{"formula": "sodium lanthanum titanate (NaLaTi₂O₆)", "sg": "C2/m", "xc": "HSE", "ΔEf [eV/atom]": -3.14}
{"formula": "rock-salt GaN", "sg": "Fm-3m", "expt.": "GaN (P63mc): formation enthalpy -37.7 kcal/mol (standard heat of formation extracted from N2 equilibrium pressure curve, equilibrium N2 pressure)", "xc": "HSE", "remark": "doubtful: it includes the strain energy of another functional's geometry", "ΔEf [eV/atom]": -0.12}
{"formula": "Ir3SnPb2", "sg": "R32", "xc": "GGA-PBEsol", "ΔEf [eV/atom]": 0.13}
{"formula": "Hf2Zr2O", "sg": "P4/mmm", "xc": "GGA-PBEsol", "ΔEf [eV/atom]": -1.15}
{"formula": "In₄PN₂Sb", "sg": "Pm", "xc": "vdW-DF3-opt1", "ΔEf [eV/atom]": 0.05}
{"formula": "PtPd₂Al", "sg": "I4/mcm", "xc": "GGA-PBEsol", "ΔEf [eV/atom]": -0.68}
{"formula": "Ba₃Al₃Ge₂SbO₁₄", "sg": "P321", "xc": "r²SCAN", "ΔEf [eV/atom]": -2.75}
{"formula": "Pt2Cl5F3", "sg": "Cm", "xc": "GGA-PBEsol", "ΔEf [eV/atom]": -0.74}
{"formula": "Ag2GeSiTe4", "sg": "Fmm2", "xc": "HSE", "ΔEf [eV/atom]": -0.09}
{"formula": "Sc₄Fe₃RuIn₄", "sg": "Imm2", "xc": "BEEF-vdW", "remark": "doubtful: it includes the strain energy of another functional's geometry", "ΔEf [eV/atom]": -0.15}
{"formula": "In₂SiS", "sg": "R3̄m", "xc": "r2SCAN-L", "ΔEf [eV/atom]": -0.09}
{"formula": "Ga₅P₂AsBi₂", "sg": "C2", "xc": "HSE", "ΔEf [eV/atom]": -0.26}
{"formula": "Ba₄Li₃AgP₄", "sg": "Imm2", "xc": "PET-OMat-S+D3(BJ) (machine-learned potential)", "ΔEf [eV/atom]": -0.90}
{"formula": "Mg₂La₃Ag", "sg": "P4/mmm", "xc": "GGA-PBEsol", "ΔEf [eV/atom]": -0.13}
{"formula": "AgCuAl₂Se₄", "sg": "I4̄2m", "xc": "PET-OMat-S+D3(BJ) (machine-learned potential)", "ΔEf [eV/atom]": -0.54}
{"formula": "Ta₄NbWC₃", "sg": "P3m1", "xc": "DFT-LDA", "ΔEf [eV/atom]": -0.52}
{"formula": "KNaC₂", "sg": "Pmmn", "xc": "DFT-LDA", "remark": "doubtful: it includes the strain energy of another functional's geometry", "ΔEf [eV/atom]": 0.31}
{"formula": "nickel digermanide (NiGe₂)", "sg": "Fm3̄m", "xc": "HSE", "remark": "doubtful: it includes the strain energy of another functional's geometry", "ΔEf [eV/atom]": -0.15}
{"formula": "AgHg2InSe4", "sg": "I-42m", "xc": "r²SCAN", "ΔEf [eV/atom]": -0.39}
{"formula": "AgCaCoH₆", "sg": "F4̄3m", "xc": "PET-OMat-S+D3(BJ) (machine-learned potential)", "ΔEf [eV/atom]": -0.29}
{"formula": "K2AlGaS4", "sg": "C2", "xc": "r²SCAN", "ΔEf [eV/atom]": -1.36}
{"formula": "KO₈", "sg": "F222", "xc": "GGA-PBEsol", "ΔEf [eV/atom]": -0.39}
{"formula": "In5GaP4Sb2", "sg": "C222", "xc": "DFT-LDA", "remark": "doubtful: it includes the strain energy of another functional's geometry", "ΔEf [eV/atom]": -0.15}
{"formula": "Sr2LaSbO6", "sg": "C2/m", "xc": "DFT-LDA", "remark": "doubtful: it includes the strain energy of another functional's geometry", "ΔEf [eV/atom]": -2.93}